Calculated properties

When an O atom (bonded to 2 In and 2 Ga; 2.55 Å from the defect) at an O vacancy (charge 0; the missing O was bonded to 2 In and 2 Ga; nearest metals In at 1.7 Å, Ga at 1.7 Å, In at 2.1 Å, Ga at 2.9 Å and Ga at 3.6 Å) in a-In-Ga-O (cation ratio In:Ga = 2:1) is calculated with LAK on r2SCAN geometries (remark: such values missed their lab check; a learned potential made the glass; includes a lasting rearrangement of the glass), the ¹⁷O quadrupolar coupling constant C_Q is 0.80 MHz.
We ran r2SCAN on an O atom (bonded to 1 In and 3 Ga; to 1 In and 2 Ga without the defect; 3.67 Å from the defect) at an O vacancy holding one H (charge -1; as H on metal; the missing O was bonded to 1 In, 2 Ga and 1 Zn; nearest metals Ga at 1.6 Å, Ga at 1.8 Å, Zn at 2.5 Å, In at 2.8 Å and Ga at 3.3 Å) in amorphous multicomponent oxide with In, Ga and Zn cations in a mole ratio of 2:3:1 (remark: such values missed their lab check; a learned potential made the glass; metals trap two of the electrons, and in HSE06 such forms are almost never as stable as charge +1) and found that its ¹⁷O quadrupolar coupling constant C_Q is -1.66 MHz and its quadrupole asymmetry parameter η is 0.66.
When an O atom (bonded to 1 Ga and 2 Zn; to 1 Ga and 3 Zn without the defect; 2.82 Å from the defect) at an O vacancy (charge 0; the missing O was bonded to 2 Ga and 1 Zn; nearest metals Zn at 1.5 Å, Ga at 1.6 Å, Ga at 1.8 Å, Ga at 3.1 Å and Ga at 3.3 Å) in amorphous Ga-Zn oxide (Ga:Zn = 2:1) is calculated with HSE06 on r2SCAN geometries (remark: such values missed their lab check; a learned potential made the glass), the ¹⁷O quadrupolar coupling constant C_Q is 4.44 MHz.
We ran HSE06 on r2SCAN geometries on an O atom (bonded to 1 In, 1 Ga and 1 Zn; 3.23 Å from the defect) at interstitial H (charge -1; as H on metal; nearest metals In at 1.8 Å, Ga at 2.2 Å, Ga at 2.5 Å, Ga at 2.7 Å and In at 2.8 Å) in amorphous In-Ga-Zn oxide (In:Ga:Zn = 1:4:1) (remark: such values missed their lab check; a learned potential made the glass; usually not the lowest form at this charge; includes a lasting rearrangement of the glass) and found that its ¹⁷O quadrupolar coupling constant C_Q is 4.95 MHz.